Calculated properties

Formula; Space group; Functional; Remark; Result; experiment
tetragonal BaNb4O6(001) on an orthorhombic SrHfO3(010) substrate; -; r2SCAN+rVV10 with HSE06 band edges; this method failed a lab check: a barrier's change between two metals on one substrate; "φBn 2.13 eV; φBp 3.61 eV"; -
trigonal MgCl2(0001)/rhombohedral MoS2(0001) stack; -; r2SCAN+rVV10 with HSE06 band edges; -; "valence band offset (film relative to the substrate) -3.27 eV; conduction band offset (film relative to the substrate) 2.33 eV"; -
monoclinic ScNbO4(110)/monoclinic ZnWO4(110), fit 4; -; r2SCAN+rVV10; -; "work of interfacial separation 2.60 J/m2; smallest cross-interface atomic separation 1.93 Å; interfacial dipole energy -1.23 eV"; -
hexagonal NbSe2(0001)/hexagonal SrPd5(0001), fit 3; -; r2SCAN+rVV10; -; "work of interfacial separation 1.95 J/m2; smallest cross-interface atomic separation 2.35 Å; Φ(film) − Φ(substrate) 1.97 eV"; -
orthorhombic BeSiN2(010)/tetragonal SnO2(100), fit 2; -; r2SCAN+rVV10; -; "work of interfacial separation 2.21 J/m2; smallest cross-interface atomic separation 1.57 Å; interfacial dipole energy -0.457 eV"; -
In0.125Ga0.875N/In0.25Ga0.75N on In0.25Ga0.75N(0001); -; HSE06 with spin–orbit coupling; this method failed a lab check: barrier for holes; valence band offset (first layer relative to the second layer) -0.0834 eV; -
Fm-3m LiF(100) on I-43m Ca4Al6O13(100); -; r2SCAN+rVV10; -; "work of interfacial separation 0.538 J/m2; smallest cross-interface atomic separation 1.84 Å; interfacial dipole energy -0.544 eV"; -
fluorite-type NiSi2(110)/AlB2-type YSi2(10-10); -; r2SCAN+rVV10; -; "work of interfacial separation 1.51 J/m2; smallest cross-interface atomic separation 2.22 Å; Φ(film) − Φ(substrate) 0.0397 eV"; -
hexagonal Ti2AlC(0001)/cubic C(110), fit 4; -; r2SCAN+rVV10; this method failed a lab check: work of separation; work of interfacial separation 6.25 J/m2; -
cubic CdS(110)/rhombohedral KSmS2(10-14) stack; -; r2SCAN+rVV10 with HSE06 band edges; 4f levels left out; "valence band offset (film relative to the substrate) 0.169 eV; conduction band offset (film relative to the substrate) -0.812 eV"; -
interface of InAs with AlSb, coherently strained to (110)-oriented AlAs0.25Sb0.75; -; HSE06 with spin–orbit coupling; -; "conduction band offset (second layer relative to the first layer) 1.17 eV; valence band offset (first layer relative to the second layer) -0.297 eV; computed band gap of the first layer 0.330 eV; computed band gap of the second layer 1.20 eV"; "the interface of AlSb with InAs: conduction band offset 1.35 eV (in size); the interface of InAs with AlSb: valence band offset 0.11 eV (AlSb's edge is the higher, 300 K)"
cubic KCl(100)/zinc-blende AlSb(100); -; r2SCAN+rVV10; -; "work of interfacial separation 0.356 J/m2; smallest cross-interface atomic separation 2.44 Å; interfacial dipole energy -2.12 eV"; -
cubic AlAs(110)/pyrochlore Gd2Ti2O7(110); -; r2SCAN+rVV10; -; "work of interfacial separation 0.553 J/m2; smallest cross-interface atomic separation 1.76 Å; interfacial dipole energy 0.796 eV"; -
Ru contact to GaP(001); -; r2SCAN with HSE06 band edges; "this method failed a lab check: a barrier's change between two contacts on one III–V crystal; this method failed a lab check: a barrier's change between two nitrides or other such compounds on Si or Ge"; "φBn 1.26 eV; φBp 0.973 eV"; -
Bi contact to In2AsP(001); -; r2SCAN with HSE06 band edges; "this method failed a lab check: a barrier's change between two contacts on one III–V crystal; this method failed a lab check: a barrier's change between two nitrides or other such compounds on Si or Ge"; "φBn 0.178 eV; φBp 0.573 eV"; -
interface of Si with Ge, coherently strained to (001)-oriented Si0.59Ge0.41; -; HSE06 with spin–orbit coupling; -; "conduction band offset (second layer relative to the first layer) 0.647 eV; valence band offset (first layer relative to the second layer) -0.836 eV; computed band gap of the first layer 0.854 eV; computed band gap of the second layer 0.664 eV"; the interface of Si with Ge: conduction band offset 0.05 eV (in size, (001) face, Ge deposited by CVD on (001) Si, probably not pseudomorphic, reverse-bias capacitance), valence band offset 0.83 eV (in size, film, Ge pseudomorphically strained on Si, X-ray photoelectron spectroscopy)
rhombohedral SrSn2As2(0001)/hexagonal BN(0001); -; r2SCAN+rVV10; -; "smallest cross-interface atomic separation 3.68 Å; interfacial dipole energy 0.261 eV"; -
fluorite CaF2(110)/orthorhombic La2TiO5(001) stack; -; r2SCAN+rVV10 with HSE06 band edges; -; "valence band offset (film relative to the substrate) -2.72 eV; conduction band offset (film relative to the substrate) 1.67 eV"; -
perovskite GdScO3(001)/tetragonal BaTiO3(110); -; r2SCAN+rVV10; -; "work of interfacial separation 2.88 J/m2; smallest cross-interface atomic separation 1.96 Å; interfacial dipole energy 0.222 eV"; -
HfPbO4; P2/c, no. 13; r²SCAN; -; "mass per unit volume 9.57 g cm⁻³; formation energy with respect to competing phases 27 meV atom⁻¹; cohesive energy 5.78 eV per atom"; -
L21 Co2FeAl(110) on an orthorhombic Sr2Ta2O7(010) substrate; -; r2SCAN+rVV10 with HSE06 band edges; this method failed a lab check: a barrier's change between two metals on one substrate; "φBn 0.0493 eV; φBp 4.31 eV"; -
fcc Ni(110) on a rhombohedral GaF3(10-14) substrate; -; r2SCAN+rVV10 with HSE06 band edges; this method failed a lab check: a barrier's change between two metals on one substrate; "φBn 2.08 eV; φBp 5.69 eV"; -
Ga2BeGeN4; Pmn2_1, no. 31; r2SCAN+rVV10; -; ΔHf -0.74 eV per atom; -
orthorhombic SrSnO3(001)/cubic InP(110); -; r2SCAN+rVV10; -; "work of interfacial separation 1.57 J/m2; smallest cross-interface atomic separation 1.61 Å; interfacial dipole energy -0.309 eV"; -